Al5PtCo2 (I4/mmm) was studied in EAM (force field) (remark: doubtful: it relaxed to a cell whose proportions differ from the given one's by over 8%), where its compression modulus equals 139 GPa.
the Au-Cu-Bi compound Au4CuBi4 (I-42m) was studied in DFT (PBEsol), where its compression modulus equals 88 GPa.
Within DFT-LDA, the Sc-Ag-In compound ScAgIn2 (Fm-3m) is found to have a compression modulus of 82 GPa.
the Au-In-Bi compound Au2InBi (P4/mmm) was studied in PET-MAD-S 1.6 (machine-learned potential), where its compression modulus equals 75 GPa.
Within PET-OMat-S (machine-learned potential), ordered Mn2CoSi0.5Ge0.5 (P-4m2) is found to have a compression modulus of 198 GPa.
Within HSE06+D3(BJ), ordered Ta0.5Nb0.5S0.5Se1.5 (P-3m1) (pressure: 8 GPa) is found to have a compression modulus of 111 GPa.
Within PET-OMat-S (machine-learned potential), ZrHf3Si3Ge (Pm) is found to have a compression modulus of 141 GPa.
Within PET-MAD-S 1.6 (machine-learned potential), In4PAsBiSb (Pm) is found to have a compression modulus of 47 GPa.
Within EAM (force field), FeNi8Au2 (C2/m) is found to have a compression modulus of 145 GPa.
the magnesium nickel arsenide Mg2Ni3As (R-3m) was studied in PET-OMat-S (machine-learned potential), where its compression modulus equals 116 GPa.
the tin telluride SnTe2 (I4/mcm) was studied in DFT-LDA, where its compression modulus equals 49 GPa.
the Mo-Mn-Ni compound MoMnNi2 (I4/mmm) was studied in DFT (r2SCAN) (remark: doubtful), where its compression modulus equals 190 GPa.